First-principles data

Compound & Method & q_Al (Hirshfeld, product 1) [e] & O-H distance (new bond, second product) [Å] & Mayer's bond order for the new oxygen-hydrogen bond in the second-listed product & O Hirshfeld charge (product 2) [e] \\
\hline
homogeneous gas reaction Al(C$_{2}$H$_{5}$)$_{3}$ + O → Al(C$_{2}$H$_{4}$)(C$_{2}$H$_{5}$)$_{2}$ + OH (abstraction by O) & ωB97X-D3(BJ) & 0.48 & 0.98 & 0.99 & -0.17 \\